compound  symmetry  case  theory  result
Ag<sub>2</sub>CuIn  I-4m2  -  r2SCAN meta-GGA  real part of the dielectric function at 633 nm -12; imaginary part of the dielectric constant at a wavelength of 633 nm 8.6
CaRuIn5  P4/mmm  99Ru Mössbauer spectrum  r2SCAN meta-GGA  δ(Ru) relative to metallic Ru -0.57 mm/s; Ru quadrupole coupling constant 0.04 mm/s
Y2Pt4GaGe3  P-4m2  -  r2SCAN meta-GGA  mean Bader charge on yttrium atoms 1.83 e; mean Bader charge on platinum atoms -1.25 e; mean Bader charge on gallium atoms 0.52 e; mean Bader charge on germanium atoms 0.28 e
ordered Cs<sub>0.5</sub>Rb<sub>0.5</sub>YbP  P4mm  -  r2SCAN+rVV10  electric field gradient (EFG) V<sub>zz</sub> at cesium nuclei -3.08 ×10²¹ V/m²; asymmetry parameter of the electric field gradient at Cs 0.00; magnitude of the Cs quadrupole coupling constant 0.256 MHz; highest Cs NQR frequency 0.055 MHz; electric field gradient (EFG) V<sub>zz</sub> at rubidium nuclei -2.02 ×10²¹ V/m²; asymmetry parameter of the electric field gradient at Rb 0.00